Simulation summary

When chalcopyrite GaLiSe2 is calculated with vdW-DF2, the mean electron effective mass is 0.24 electron masses.
When KNaGe7 (P3m1) is calculated with r2SCAN (remark: doubtful: it includes the strain energy of another functional's geometry), the formation energy is 0.1 eV per atom.
When the (010) face of AlIn4As2Sb3 (Cm) (6.7 Å thick) is calculated with PBE+D3(BJ), the ionization potential is 4.6 eV.
We ran r2SCAN on the (11-20) face of ordered In0.2Ga0.8As (R3m) (4.1 Å thick) and found that its ionization potential is 5.4 eV.